Calculated properties

## Al2SeS2 (Cc, no. 9)
DFT-HSE06 results
mean distance from S to its 2 nearest neighbours: 2.240 Å
mean distance from Se to its 2 nearest neighbours: 2.418 Å

## WSO2 (Cmmm, no. 65)
DFT-r2SCAN results
mean distance from S to its 2 nearest neighbours: 2.288 Å

## Sr2Ag2ZrS5 (C2/m)
DFT-HSE06 results
mean distance from S to its 2 nearest neighbours: 2.566 Å